DFT results

| formula | symmetry | system | theory | remark | result |
|---|---|---|---|---|---|
| Si(111), with one H on each top Si atom, after replacing 2.6 H per nm² by I | - | reaction H(surface) + 1/2 I2(g) → I(surface) + 1/2 H2(g), 1.15 nm² cell | RPBE//r²SCAN+rVV10 | r2SCAN+rVV10 missed its lab check on metals | mean energy change of the reaction on going from zero to this coverage -0.70 eV |
| vapor-phase ligand metathesis of PtCl2(CO)2 with SiH2I2 giving PtClI(CO)2 and SiH2ClI | - | - | ωB97M-V//ωB97X-D3(BJ) | not checked against measurements | ΔrH(298 K) -52.5 kJ/mol; molar Gibbs energy change on reaction at 100 °C and a pressure of 1 bar -56.3 kJ/mol; molar Gibbs energy change on reaction at 200 °C and a pressure of 1 bar -57.2 kJ/mol; molar Gibbs energy change on reaction at 300 °C and a pressure of 1 bar -58.1 kJ/mol; molar Gibbs energy change on reaction at 400 °C and a pressure of 1 bar -59.0 kJ/mol |
| EI fragmentation IrF(CO) + e⁻ → [CO]⁺ + IrF + 2e⁻ (gas phase) | - | - | CCSD(T)//ωB97X-D3(BJ) | not checked against measurements; includes a large, rough spin-orbit shift | thermodynamic threshold (T = 0 K) 16.76 eV |
| a-In–Ga–Zn–O with cation ratio In:Ga:Zn = 2:2:1 | - | In atom (bonded to 5 O; 2.73 Å from the defect) at interstitial H (charge +1; as a hydroxyl; nearest metals Zn at 2.5 Å, Zn at 2.6 Å, Ga at 2.7 Å, In at 2.7 Å and In at 2.9 Å) | LAK on r²SCAN geometries | such values missed their lab check, which had only other elements; a learned potential made the glass | ¹¹⁵In quadrupolar coupling constant C_Q 216 MHz |
| hydroxyl-covered monoclinic HfO2(-111) with OH densities of 2.3 nm⁻² (terminal) and 2.3 nm⁻² (bridging) | - | C atom (in C6H6N; bonded to H and 2 C; one of 5 alike) of the adsorbed product of the step OH* + aniline → NHPh* + H2O, θ = 0.76 nm⁻² | HSE06 ΔSCF on r²SCAN+rVV10 geometries | not checked against measurements; the product may have lower forms | core-level C 1s binding-energy shift (relative to C bonded to H and 2 C in gaseous aniline, 1.39 and 1.40 Å from its heavy neighbours) -0.63 eV |
| low-density a-InGaZnO4 model with ρ = 5.53 g·cm⁻³ | - | O atom (neighbours Ga at 1.83 Å (which has 4 O), Zn at 1.90 Å (4 O), Zn at 1.92 Å (5 O); 2.51 Å from the defect) at interstitial H (charge 0; as H on metal; nearest metals Zn at 1.8 Å, Zn at 1.8 Å, Zn at 2.5 Å, Zn at 2.6 Å and Ga at 2.8 Å) | LAK on r²SCAN geometries | a learned potential made the glass; the structure isn't a minimum in HSE06; this form is never the stable one in HSE06 | spin-up minus spin-down s-electron count in the atomic PAW sphere 0.002 electrons; atomic p spin population (PAW sphere) 0.066 electrons |
| bare (0001) face of ruthenium | - | reaction Ta(NMe2)5 → Ta(NMe2)4* + NMe2* (Ta(NMe2)5 = pentakis(dimethylamido)tantalum) at a full inhibitor layer of butanethiol (bound by BuSH → C4H9S* + ½ H2; 5.7 per nm²), less one molecule per cell,, 1.57 nm² periodic slab, gas held at 10 Pa | transition-state theory on optB88-vdW//r²SCAN+rVV10 | not checked against measurements; from a constrained structure, not a true saddle; with estimated vibrations | decadic logarithm of the rate coefficient in s⁻¹ for reaction out of the adsorbed state at 250 °C -50.5 |
| the Cu adatom on Al-terminated C2/m CuAl(11-1) | - | top atoms shifted to the lowest form found in the cut's own cell, cell with β = 125° | RPBE + transition-state theory with r²SCAN vibrations | the same calculation in r2SCAN missed its lab check on pure metals' adatoms; another, rearranged cut of this plane is lower; this form of the face wouldn't be stable in equilibrium | log10 of the in-plane defect diffusivity perpendicular to [1-10] in cm²/s at 300 °C -9.6; lg(δD) for surface mass transport, δD in cm³/s, T = 100 °C, across [1-10], stoichiometric crystal -25.7; lg(δD) for surface mass transport, δD in cm³/s, T = 300 °C, across [1-10], stoichiometric crystal -20.3; lg(δD) for surface mass transport, δD in cm³/s, T = 400 °C, across [1-10], stoichiometric crystal -18.8 |
| gas-phase reaction Hf(NHEt)(NMe2)3 → Hf(NMe2)3 + NHEt | - | - | r²SCAN-D4//PBE0-D3(BJ) | not checked against measurements | ΔH_diss(298 K) of the bond 387.8 kJ/mol |
| β-trisilicon tetranitride | No. 176 | Rh_i center, lowest-energy configuration for each charge state | HSE | the supercell may bias an open shell's anisotropy; not checked against measurements | slope of the defect formation energy versus biaxial strain in the (001) plane (tensile positive) for charge state 0 -49 meV/%; strain derivative of the defect formation energy for uniaxial stress along [100] (tensile strain positive), charge state 0, minimum over defect orientations -47 meV/%; dE_f/dε for uniaxial stress ∥ [100] (ε > 0 in tension, q = 0, max. over orientations) 21 meV/% |
| the gas-phase dissociative ionization e⁻ + BHMeCl → BHCl⁺ + CH3 + 2 e⁻ | - | - | PBE0-D3(BJ)//ωB97X-D3(BJ) | not checked against measurements | thermodynamic threshold (T = 0 K) 12.12 eV |
| Si(100)-(2×1):H with one H per dimer atom versus amorphous SiO2 with 4.1 OH nm⁻² | - | initial uptake of HfCl4 after the inhibitor (dimethylamino)trimethylsilane (100 Pa; a layer with a one-molecule gap in each cell wherever it stays), gas-phase precursor at a pressure of 10 Pa | transition-state theory on HSE06-D3(BJ)//r²SCAN+rVV10 (no better than guessing on published processes) | r2SCAN+rVV10 missed its lab check on sticking probabilities; first steps on ideal surfaces, not a film's selectivity; one patch of a glass that a learned potential made; the limits are for a further step that takes 1 s or no time; the slab has a lower form; this approach missed its lab check on selectivity; uptake on SiO2 may be too high | lower-bound log10 uptake selectivity (rate on H-terminated Si over rate on SiO2) at 150 °C -15.4; lower-bound log10 uptake selectivity (rate on H-terminated Si over rate on SiO2) at 250 °C -12.5; upper limit on the base-10 logarithm of the ratio of precursor uptake rates on hydrogen-passivated silicon versus SiO2 at 150 °C -9.7; upper limit on the base-10 logarithm of the ratio of precursor uptake rates on hydrogen-passivated silicon versus SiO2 at 250 °C -7.9 |